| Crystal | Case | Method | Remark | Result |
|---|---|---|---|---|
| F-segregated Mo(110)/TiN(001) coincidence interface | one solute atom per 0.84 nm², with TiN strained -1.9% and -4.1% to fit a 12:10 surface-cell match at 26.2° rotation | RPBE | the same calculation in r2SCAN missed its lab check; an idealized interface, with no sites tried inside the TiN; the fracture surfaces are metastable | Rice-Wang change in the work of separation per solute atom (negative if embrittling) (solute on the Mo fracture surface) -2.74 eV |
| interstitial H at the coincidence interface of Al-terminated θ-CuAl2(001) with O-terminated α-quartz SiO2(0001) | one solute atom per 1.08 nm², with SiO2 strained 3.5% and -0.4% to fit a 3:5 surface-cell match at 15° rotation | RPBE | the same calculation in r2SCAN missed its lab check; an idealized interface, with no sites tried inside the SiO2; the partner has distorted; the conductor would break within itself first; the fracture surfaces are metastable; the bare oxygen-rich face may have a lower form | Rice-Wang change in the work of separation per solute atom (negative if embrittling) (solute on the CuAl2 fracture surface) 0.18 eV |